gaseous Ti(C5Me5)H3⁻, doublet, anion of: trihydrido(pentamethylcyclopentadienyl)titanium / ωB97X-D3(BJ) / Hirshfeld spin population on each lone H on the central Ti 0.01
wurtzite aluminum nitride, complex formed by a N vacancy defect and a Zn-for-Al substitution, charge +1, spin 1/2, about Cs symmetry, nucleus: Al with 3 N at 1.82 to 1.83 Å, 3.53 Å from the atom with the most spin / r2SCAN on HSE06 geometries / quadrupole coupling eQVzz/h of ²⁷Al 27.0 MHz / net spin on the atom (in its Voronoi cell) 0.107 electrons
4H-SiC [P63mc], Be on Si's site next to Ge on Si's site, 4H polytype, charge -1, spin 1/2, on the hexagonal site of Si and the hexagonal site of Si, about C1 symmetry, nucleus: Si with 4 C at 1.85 to 1.90 Å, 1.85 Å from the atom with the most spin, mean of 2 alike / PBEsol on HSE06 geometries / net spin on the atom (in its Voronoi cell) 0.007 electrons
hydroxylated alpha-Al2O3 (0001) surface with 15.3 bridging OH groups per square nanometre, reaction O-H* + O-HfCl3* → (O)2HfCl2* + HCl (later ligand exchange; following O-H* + HfCl4 → O-HfCl3* + HCl; the grafted Hf is bonded to one O and two OH of the surface), periodic surface cell, 1.37 nm² / RPBE//r2SCAN+rVV10 (remark: not checked against measurements) / reaction energy (to the separated products, at the best site found) 1.01 eV
Al3Ni2 [No. 164], interstitial P atom, P kicks out one Al and occupies its site, PH3 and H2 partial pressures of 1 bar each, neglecting compound formation / r2SCAN+rVV10 on rescaled r2SCAN geometries (remark: not checked against measurements; beyond the dilute limit, so only a formal value) / log10 of the solubility in P atoms per host atom (800 °C) -1.7
near-interface Hf_Si in the HfO2/Si(001) system, 8.1 Å into the Si from interface 2, the lower (001) face of Si against HfO2, at a site bonded to 4 Si / HSE (remark: one site in one model; includes a wider rearrangement of the stack; its depth differs with its charge) / effective correlation energy U (charge +1) -0.52 eV
amorphous Ga-Zn mixed oxide with a molar Ga-to-Zn ratio of 1:1, Ga atom (with a share of the trapped electrons; neighbours O at 1.94, 1.95 and 1.95 Å; nearest metal Zn at 2.35 Å; 2.52 Å from the defect) at interstitial H (charge -1; as a hydroxyl; nearest metals Ga at 2.5 Å, Zn at 2.6 Å, Zn at 2.7 Å, Ga at 2.7 Å and Ga at 3.6 Å) / r²SCAN (remark: a learned potential made the glass; metals trap two of the electrons; includes a lasting rearrangement of the glass) / gain of s electrons in the atom's sphere (relative to the same atom without the defect) 0.14
antipolar orthorhombic (Pbca) ZrO2 with N on 1.56% of the anion sites and Cl on 1.56% of the anion sites, stress-free, Zr32O62NCl cell / r2SCAN+rVV10 / volume per cation site 34.00 Å³